Task: estimate the LAK on r2SCAN geometries result for an O atom (bonded to 1 In, 1 Ga and 1 Zn; 2.80 Å from the defect) at interstitial H (charge +1; as a hydroxyl; nearest metals Zn at 2.2 Å, Ga at 2.3 Å, In at 2.4 Å, In at 2.6 Å and Zn at 2.7 Å) in amorphous InGaZnO4 (remark: such values missed their lab check; a learned potential made the glass).
Answer: ¹⁷O quadrupole coupling constant (C_Q) 5.57 MHz